Simulation summary

## monoclinic HfO2 [P21/c], Mg on Hf's site next to a vacancy of O, on the O site with 3 Hf neighbours at a mean 2.08 Å, net spin 1 μB at charge +1 and 0 μB at charge 0
r²SCAN results
remark: one charge is never the lowest (negative U); the host also self-traps holes; from an extrapolated curve; such barriers missed their lab check, and real ones can be far lower
height of the crossing point above the initial-state minimum in the configuration coordinate diagram, hole capture at q = 0: 0.22 eV
Marcus barrier for valence-band hole capture by the 0 charge state: 0.24 eV